Simulation summary

DD-r²SCANH with spin-orbit coupling gives zinc metaphosphate (No. 41) a computed energy gap of 10.53 eV.